Computed values

Q: What does r2SCAN+rVV10 give for rhombohedral Bi<sub>4</sub>Se<sub>3</sub>(0001) on top of orthorhombic SrCO<sub>3</sub>(100) (remark: this method failed a lab check: work of separation)?
A: The work of separation W<sub>sep</sub> is 0.27 J m-2.

Task: estimate the r2SCAN+rVV10 with HSE06 band edges result for Im-3m K(110) on Ia-3 Dy2O3(110) (remark: this method failed a lab check: a barrier's change between two metals on one substrate; 4f levels left out).
Answer: Schottky barrier height for electrons 1.20 eV and Schottky barrier height for holes 4.29 eV

Q: What does HSE06+SOC give for the junction between Al<sub>0.3125</sub>Ga<sub>0.6875</sub>Sb and Al<sub>0.125</sub>Ga<sub>0.875</sub>Sb (substrate: AlAs<sub>0.375</sub>Sb<sub>0.625</sub>(001))?
A: The CBO (Al<sub>0.125</sub>Ga<sub>0.875</sub>Sb − Al<sub>0.3125</sub>Ga<sub>0.6875</sub>Sb) is -0.072 eV, the VBO (Al<sub>0.3125</sub>Ga<sub>0.6875</sub>Sb − Al<sub>0.125</sub>Ga<sub>0.875</sub>Sb) is -0.086 eV, the theoretical bandgap of Al<sub>0.3125</sub>Ga<sub>0.6875</sub>Sb is 0.955 eV and the theoretical bandgap of Al<sub>0.125</sub>Ga<sub>0.875</sub>Sb is 0.797 eV.

Task: estimate the HSE06+SOC result for the junction between ZnS<sub>0.625</sub>Te<sub>0.375</sub> and Zn<sub>0.375</sub>Cd<sub>0.625</sub>S (substrate: GaAs(110)).
Answer: CBO (Zn<sub>0.375</sub>Cd<sub>0.625</sub>S − ZnS<sub>0.625</sub>Te<sub>0.375</sub>) -0.533 eV, VBO (ZnS<sub>0.625</sub>Te<sub>0.375</sub> − Zn<sub>0.375</sub>Cd<sub>0.625</sub>S) 0.989 eV, theoretical bandgap of ZnS<sub>0.625</sub>Te<sub>0.375</sub> 1.987 eV and theoretical bandgap of Zn<sub>0.375</sub>Cd<sub>0.625</sub>S 2.442 eV

Q: What does r2SCAN+rVV10 give for rhombohedral PdCoO<sub>2</sub>(01-12) on top of orthorhombic InGaN<sub>2</sub>(100) [wurtzite (11-20)] (remark: this method failed a lab check: work of separation)?
A: The work of separation W<sub>sep</sub> is 1.87 J m-2.

Task: estimate the r2SCAN+rVV10 result for rock-salt MgO(100) on top of cubic NiAl(110) (remark: an idealized interface; this method failed its lab check).
Answer: static (relaxed-ion) inverse interfacial capacitance -1.5 m²/F and ΔEOT (relaxed ions) -0.5 Å

Q: What does r2SCAN+rVV10 give for Cmcm Fe3Al2Si4(001) on Fm-3m ZrO2(111)?
A: The closest atomic contact across the interface is 1.84 Å and the dipole-induced potential shift at the interface is -0.13 eV.

Task: estimate the r2SCAN+rVV10 result for Pnma Ni2Si(100) on R-3m LiPb(01-12).
Answer: work of separation W<sub>sep</sub> 2.08 J m-2, closest atomic contact across the interface 2.42 Å and contact potential difference 0.76 eV